Computed values

Compound	Symmetry	Method	Nearest neighbours (Ir–Al) [Å]	Nearest neighbours (Mn–Ir) [Å]
MnIr6Al5	Cmmm	r²SCAN	2.57	2.62